Computed values

Task: estimate the r²SCAN result for Li2SnTeO6 (Pnn2).
Answer: modulus of rigidity 64 GPa and E-modulus 162 GPa

Q: What does r²SCAN give for Si8Ti3Zr (Pmm2)?
A: The modulus of rigidity is 111.6 GPa and the E-modulus is 262 GPa.

Task: estimate the r²SCAN result for LaP2Rh2 (P4/nmm).
Answer: modulus of rigidity 73 GPa and E-modulus 190 GPa

Task: estimate the r²SCAN result for Ni4P2Sc (P42/mnm).
Answer: modulus of rigidity 80.2 GPa and E-modulus 211 GPa

Q: What does r²SCAN give for As2BK3 (Immm)?
A: The modulus of rigidity is 6 GPa and the E-modulus is 17 GPa.

Task: estimate the GGA-PBE result for Mn2CrO6 (P42/mnm).
Answer: modulus of rigidity 111 GPa and E-modulus 285 GPa

Task: estimate the r²SCAN+rVV10 result for Na6OTe2 (Fm-3m).
Answer: modulus of rigidity 13 GPa and E-modulus 32 GPa

Task: estimate the r²SCAN result for GdRh5H3 (P31m).
Answer: modulus of rigidity 65 GPa and E-modulus 173 GPa

Task: estimate the r²SCAN result for antiperovskite InLu3N (Pm-3m).
Answer: modulus of rigidity 80 GPa and E-modulus 190 GPa

Task: estimate the r²SCAN result for Mo5Sb4 (I4/m).
Answer: modulus of rigidity 60 GPa and E-modulus 154 GPa

Q: What does r²SCAN give for C5Ta2Ti2V (I4/mmm)?
A: The modulus of rigidity is 217 GPa and the E-modulus is 524 GPa.

Task: estimate the r²SCAN result for BeTaV (Imma).
Answer: modulus of rigidity 98 GPa and E-modulus 250 GPa

Task: estimate the r²SCAN result for AgRu2Sc3Te3 (Imm2).
Answer: modulus of rigidity 42 GPa and E-modulus 110 GPa

Q: What does r²SCAN give for Ga9Ni11 (P4/m) (no spin)?
A: The modulus of rigidity is 44 GPa and the E-modulus is 122 GPa.

Task: estimate the r²SCAN result for Co2HPTa (Cmcm).
Answer: modulus of rigidity 97.4 GPa and E-modulus 260 GPa

Q: What does r²SCAN give for L12 Mn3Sb?
A: The modulus of rigidity is 43 GPa and the E-modulus is 107 GPa.

Task: estimate the GGA-PBE result for B3O6Tb (Ibam).
Answer: modulus of rigidity 61.2 GPa and E-modulus 161 GPa

Task: estimate the GGA-PBE result for GdMg3 (Pm-3m).
Answer: modulus of rigidity 16 GPa and E-modulus 42 GPa

Q: What does r²SCAN give for Ni4SiZn3 (Im-3m)?
A: The modulus of rigidity is 41 GPa and the E-modulus is 116 GPa.

Q: What does r²SCAN give for Cd2N3Ti4 (R-3m)?
A: The modulus of rigidity is 101 GPa and the E-modulus is 252 GPa.

Q: What does r²SCAN give for half-Heusler LiZnAs (F-43m)?
A: The modulus of rigidity is 47 GPa and the E-modulus is 112 GPa.

Task: estimate the r²SCAN result for Yb2Pb (P63/mmc).
Answer: modulus of rigidity 25.9 GPa and E-modulus 64 GPa

Task: estimate the r²SCAN+U result for FeO4Os (P2/c).
Answer: modulus of rigidity 99 GPa and E-modulus 257 GPa

Task: estimate the r²SCAN+rVV10 result for CuInK4Te4 (I222).
Answer: modulus of rigidity 7.8 GPa and E-modulus 20.8 GPa